Calculated properties

Formula  Symmetry  Functional  Formation energy per atom [eV/atom]
Pb3Sn3Se2Te4  C2/m  SevenNet-0 (machine-learned potential)  -0.42